crystal & case & functional & remark & mean Bader charge of O bound to 3 cations (at the face with the higher vacuum level) [e] & mean bond length of OH bound to 2 cations (at the face with the higher vacuum level) [Å] & mean Bader charge of OH bound to 2 cations (at the face with the higher vacuum level) [e] \\
\hline
free-standing (100) slab of tetragonal (P42/nmc) HfO$_2$ with 8 cation layers & reference cell for hkl: 3.6 × 3.6 × 5.2 Å, adsorbate loading per face: 3 NH$_3$ per 37 Å² & r2SCAN+rVV10 & not checked against measurements; some molecules are loosely bound and turn easily; sensitive to the arrangement of H & -1.32 & 2.33 & -0.72 \\